DFT results

We ran r²SCAN+rVV10 on the ligand transfer F* + AlCl(CH3)2 → Cl* + AlF(CH3)2, which hands Cl to a top Hf atom (originally bonded to 6 F) on (-111) HfF<sub>4</sub> surface (surface area of 1.78 nm² per cell) and found that its interatomic Cl-Hf distance in the activated complex (bond made by the reaction) is 2.42 Å, its interatomic Al-F distance in the activated complex (bond made by the reaction) is 1.78 Å, its interatomic Al-Cl distance in the activated complex (bond cleaved by the reaction) is 2.67 Å, its interatomic F-Hf distance in the activated complex (bond cleaved by the reaction) is 2.11 Å and its minimum possible magnitude of the TS imaginary frequency is 107 cm^-1.